Calculated properties

- thulium gallium telluride TmGa2Te3 in Immm, no. 71: the free ion's multiplets effective magnetic moment of the free f ion at room temperature 7.6 μ_B
- Tm2BeB3C2 in Pmc21: the free ion's multiplets effective magnetic moment of the free f ion at room temperature 7.6 μ_B